With DFT-PBEsol, we obtain for chalcopyrite copper gallium telluride a calculated lowest direct bandgap of 0.361 eV. Measurements on CuGaTe2 (I-42d) find a band gap of 1.24 eV (chalcopyrite).